Computed values

## clean Cu(111), (cyclopentadienyl)tris(dimethylamido)hafnium adsorbed on a full inhibitor layer of pyridine (bound by pyridine → C5H4N* + ½ H2; 4.7 per nm²), less one molecule per cell,, 1.48 nm² of surface per supercell
r2SCAN+rVV10 results
d(H_ads–Cu_surf), shortest: 2.80 Å
precursor Hf height above the top non-hydrogen atom of the undisturbed layer: 2.1 Å
Bader charge of the adsorbate: -0.02 e